First-principles data

Task: estimate the DFT-r2SCAN result for Si: the Si(001) surface with 1 Cl and 2 F added, and 1 Si removed, structure ce1566.
Answer: E − E_initial -0.17 eV